DFT results

HSE06 on r2SCAN geometries run on a-InGaZnO₄ at a low density of 5.53 g/cm³, O atom (bonded to 2 In, 1 Ga and 1 Zn; 2.79 Å from the defect) at interstitial H (charge -1; as H on metal; nearest metals Zn at 1.6 Å, Zn at 2.0 Å, Zn at 2.6 Å, Ga at 3.1 Å and Ga at 3.2 Å) (remark: such values missed their lab check; a learned potential made the glass; usually not the lowest form at this charge) finished: ¹⁷O quadrupole coupling constant (C_Q) = 1.83 MHz